crystal & space group & system & method & result \\
\hline
HgSiN2 & R3m & - & PET-OMAD-S (machine-learned potential) & volume 12.2 Å³/atom \\
tin(II) iodide & - & 2D slab, constrained to the GeI2 lattice & PBEsol & electron affinity 3.22 eV \\
SnNbC2 & P-4m2 & - & LDA & density of states at the Fermi level 0.547 states/eV per atom; mean Fermi velocity 4.097 10⁵ m/s \\
BiAsSe2Te & - & 2D slab & LDA & computed band gap 0.93 eV \\